DFT results

Task: estimate the PBE+D3(BJ) result for MoWS2Se2 (space group P3m1, no. 156) (-2% biaxial strain in the (0001) plane).
Answer: unit cell dimension a 3.149 angstrom, c-axis length 25.05 angstrom, ρ 7.745 g/cm³, nearest-neighbor distance averaged over all atoms 2.435 angstrom, shortest Mo–neighbor distance in the first coordination shell 2.391 angstrom and first-shell Mo bond distance (max.) 2.512 angstrom

Task: estimate the DFT (PBEsol) result for D019 SnTi3 (space group P63/mmc, no. 194) (at 3 GPa).
Answer: relative change in volume ΔV/V0 -2.236 %